First-principles data

HSE06 gives interstitial C complexed with interstitial H in 4H-SiC (lowest-energy configuration for each charge state) (remark: not checked against measurements) an E_f(strained) − E_f(unstrained) for q = +1 at EF = E_VBM, hydrostatic ΔV/V0 = -1.5% of 291 meV, an E_f(strained) − E_f(unstrained) for q = +1 at EF = E_VBM, hydrostatic ΔV/V0 = +1.5% of -282 meV, a change in defect formation energy at -2% biaxial strain in the (001) plane for charge state +1, with the Fermi level at the VBM of 783 meV, a change in defect formation energy at +2% biaxial strain in the (001) plane for charge state +1, with the Fermi level at the VBM of -563 meV, a strain-induced shift in formation energy for the lowest-energy defect orientation, uniaxial stress along [100], -1% strain, q = +1, EF = E_VBM of 138 meV and a strain-induced shift in formation energy for the lowest-energy defect orientation, uniaxial stress along [100], +1% strain, q = +1, EF = E_VBM of -136 meV.
HSE06 gives a B substitutional on Si complexed with a F substitutional on O in alpha-quartz SiO2 (P3_221) (lowest-energy configuration for each charge state) (remark: not checked against measurements) a ΔEf (q = 0) at a hydrostatic volume change ΔV/V0 = -1.5% of -19 meV, a ΔEf (q = 0) at a hydrostatic volume change ΔV/V0 = +1.5% of 18 meV, an E_form(ε_biax = -2%) − E_form(ε_biax = 0), (001) plane, q = 0 of -63 meV, an E_form(ε_biax = +2%) − E_form(ε_biax = 0), (001) plane, q = 0 of 43 meV, a formation energy at -1% strain under [100] uniaxial stress relative to the unstrained crystal, charge state 0, energetically most favourable orientation of -41 meV and a formation energy at +1% strain under [100] uniaxial stress relative to the unstrained crystal, charge state 0, energetically most favourable orientation of -10 meV.
HSE06 predicts that a Br substitutional on O in bixbyite In2O3 (lowest-energy configuration for each charge state) (remark: not checked against measurements) has an E_f(strained) − E_f(unstrained) for q = +3 at EF = E_VBM, hydrostatic ΔV/V0 = -1.5% of 330 meV, an E_f(strained) − E_f(unstrained) for q = +3 at EF = E_VBM, hydrostatic ΔV/V0 = +1.5% of -325 meV, an E_f(ε) − E_f(0) for charge state q = +3 with EF at the VBM, biaxial strain ε = -2% in the (001) plane, most favorable orientation of 376 meV, an E_f(ε) − E_f(0) for charge state q = +3 with EF at the VBM, biaxial strain ε = +2% in the (001) plane, most favorable orientation of -475 meV, a strain-induced shift in formation energy for the lowest-energy defect orientation, uniaxial stress along [110], -1% strain, q = +3, EF = E_VBM of 38 meV and a strain-induced shift in formation energy for the lowest-energy defect orientation, uniaxial stress along [110], +1% strain, q = +3, EF = E_VBM of -91 meV.
GGA-PBEsol predicts that a Pd substitutional on Co in fluorite-type CoSi2 (remark: not checked against measurements) has a change in defect formation energy at -1.5% volumetric strain under hydrostatic deformation of 151 meV, a change in defect formation energy at +1.5% volumetric strain under hydrostatic deformation of -145 meV, a strain-induced change in formation energy, (001) biaxial strain of -2% of 132 meV, a strain-induced change in formation energy, (001) biaxial strain of +2% of -177 meV, a strain-induced shift in formation energy, uniaxial stress along [100], ε = -1% of 21 meV and a strain-induced shift in formation energy, uniaxial stress along [100], ε = +1% of -26 meV.
HSE06 gives an O substitutional on F complexed with a vacant Ca site in cubic CaF2 (Fm-3m) (lowest-energy configuration for each charge state) (remark: the supercell may bias an open shell's anisotropy; not checked against measurements) an E_f(strained) − E_f(unstrained) for q = -2 at EF = E_VBM, hydrostatic ΔV/V0 = -1.5% of 156 meV, an E_f(strained) − E_f(unstrained) for q = -2 at EF = E_VBM, hydrostatic ΔV/V0 = +1.5% of -163 meV, an E_f(ε) − E_f(0) for charge state q = -2 with EF at the VBM, biaxial strain ε = -2% in the (001) plane, most favorable orientation of 151 meV, an E_f(ε) − E_f(0) for charge state q = -2 with EF at the VBM, biaxial strain ε = +2% in the (001) plane, most favorable orientation of -585 meV, a strain-induced shift in formation energy for the lowest-energy defect orientation, uniaxial stress along [110], -1% strain, q = -2, EF = E_VBM of 22 meV and a strain-induced shift in formation energy for the lowest-energy defect orientation, uniaxial stress along [110], +1% strain, q = -2, EF = E_VBM of -74 meV.
HSE06 predicts that a Ge substitutional on La complexed with a vacant O site in A-type La2O3 (lowest-energy configuration for each charge state) (remark: not checked against measurements) has an E_f(strained) − E_f(unstrained) for q = -1 at EF = E_VBM, hydrostatic ΔV/V0 = -1.5% of 61 meV, an E_f(strained) − E_f(unstrained) for q = -1 at EF = E_VBM, hydrostatic ΔV/V0 = +1.5% of -85 meV, a change in defect formation energy at -2% biaxial strain in the (001) plane for charge state -1, with the Fermi level at the VBM of -37 meV, a change in defect formation energy at +2% biaxial strain in the (001) plane for charge state -1, with the Fermi level at the VBM of -276 meV, a strain-induced shift in formation energy for the lowest-energy defect orientation, uniaxial stress along [100], -1% strain, q = -1, EF = E_VBM of -42 meV and a strain-induced shift in formation energy for the lowest-energy defect orientation, uniaxial stress along [100], +1% strain, q = -1, EF = E_VBM of -48 meV.
HSE06 predicts that a Pt substitutional on Ga in monoclinic InGaZnO4 (P2/m) (ordered cation arrangement, most stable geometry at each charge q) (remark: not checked against measurements) has an E_f(strained) − E_f(unstrained) for q = -1 at EF = E_VBM, hydrostatic ΔV/V0 = -1.5% of 118 meV, an E_f(strained) − E_f(unstrained) for q = -1 at EF = E_VBM, hydrostatic ΔV/V0 = +1.5% of -124 meV, a change in defect formation energy at -2% biaxial strain in the (001) plane for charge state -1, with the Fermi level at the VBM of 406 meV, a change in defect formation energy at +2% biaxial strain in the (001) plane for charge state -1, with the Fermi level at the VBM of -375 meV, a ΔE^f (q = -1, EF = Ev, σ ∥ [100], ε = -1%) of -12 meV and a ΔE^f (q = -1, EF = Ev, σ ∥ [100], ε = +1%) of 10 meV.
HSE06 gives B on Mg's site next to N on O's site in MgO (Fm-3m) (in its lowest form at each charge) (remark: not checked against measurements) an E_f(strained) − E_f(unstrained) for q = -2 at EF = E_VBM, hydrostatic ΔV/V0 = -1.5% of 243 meV, an E_f(strained) − E_f(unstrained) for q = -2 at EF = E_VBM, hydrostatic ΔV/V0 = +1.5% of -244 meV, an E_f(ε) − E_f(0) for charge state q = -2 with EF at the VBM, biaxial strain ε = -2% in the (001) plane, most favorable orientation of 219 meV, an E_f(ε) − E_f(0) for charge state q = -2 with EF at the VBM, biaxial strain ε = +2% in the (001) plane, most favorable orientation of -695 meV, a strain-induced shift in formation energy for the lowest-energy defect orientation, uniaxial stress along [110], -1% strain, q = -2, EF = E_VBM of 12 meV and a strain-induced shift in formation energy for the lowest-energy defect orientation, uniaxial stress along [110], +1% strain, q = -2, EF = E_VBM of -248 meV.
HSE06 predicts that a Cu substitutional on Si in zinc-blende Si0.5Ge0.5 (ordered alloy, lowest-energy configuration for each charge state) (remark: the spin is unsure; not checked against measurements) has an E_f(strained) − E_f(unstrained) for q = -1 at EF = E_VBM, hydrostatic ΔV/V0 = -1.5% of -16 meV, an E_f(strained) − E_f(unstrained) for q = -1 at EF = E_VBM, hydrostatic ΔV/V0 = +1.5% of 12 meV, an E_f(ε) − E_f(0) for charge state q = -1 with EF at the VBM, biaxial strain ε = -2% in the (001) plane, most favorable orientation of -299 meV, an E_f(ε) − E_f(0) for charge state q = -1 with EF at the VBM, biaxial strain ε = +2% in the (001) plane, most favorable orientation of -424 meV, a strain-induced shift in formation energy for the lowest-energy defect orientation, uniaxial stress along [110], -1% strain, q = -1, EF = E_VBM of -136 meV and a strain-induced shift in formation energy for the lowest-energy defect orientation, uniaxial stress along [110], +1% strain, q = -1, EF = E_VBM of -102 meV.
HSE06 gives interstitial H next to interstitial H in HfZrO4 (Pc) (an ordered alloy, in its lowest form at each charge) (remark: the pair may not be bound; not checked against measurements) an E_f(strained) − E_f(unstrained) for q = +2 at EF = E_VBM, hydrostatic ΔV/V0 = -1.5% of 86 meV, an E_f(strained) − E_f(unstrained) for q = +2 at EF = E_VBM, hydrostatic ΔV/V0 = +1.5% of -100 meV, a change in defect formation energy at -2% biaxial strain in the (001) plane for charge state +2, with the Fermi level at the VBM of 165 meV, a change in defect formation energy at +2% biaxial strain in the (001) plane for charge state +2, with the Fermi level at the VBM of -180 meV, a ΔE^f (q = +2, EF = Ev, σ ∥ [100], ε = -1%) of 79 meV and a ΔE^f (q = +2, EF = Ev, σ ∥ [100], ε = +1%) of -73 meV.
GGA-PBEsol gives W on Ti's site in C54 TiSi2 (Fddd) (remark: not checked against measurements) a change in defect formation energy at -1.5% volumetric strain under hydrostatic deformation of -37 meV, a change in defect formation energy at +1.5% volumetric strain under hydrostatic deformation of 39 meV, a strain-induced change in formation energy, (001) biaxial strain of -2% of -81 meV, a strain-induced change in formation energy, (001) biaxial strain of +2% of 77 meV, a strain-induced shift in formation energy, uniaxial stress along [100], ε = -1% of -16 meV and a strain-induced shift in formation energy, uniaxial stress along [100], ε = +1% of 16 meV.
HSE06 predicts that a Sr substitutional on Hf in orthorhombic HfO2 (Pca2_1) (lowest-energy configuration for each charge state) (remark: not checked against measurements) has an E_f(strained) − E_f(unstrained) for q = -2 at EF = E_VBM, hydrostatic ΔV/V0 = -1.5% of 316 meV, an E_f(strained) − E_f(unstrained) for q = -2 at EF = E_VBM, hydrostatic ΔV/V0 = +1.5% of -298 meV, a change in defect formation energy at -2% biaxial strain in the (001) plane for charge state -2, with the Fermi level at the VBM of 488 meV, a change in defect formation energy at +2% biaxial strain in the (001) plane for charge state -2, with the Fermi level at the VBM of -498 meV, a ΔE^f (q = -2, EF = Ev, σ ∥ [100], ε = -1%) of 37 meV and a ΔE^f (q = -2, EF = Ev, σ ∥ [100], ε = +1%) of -34 meV.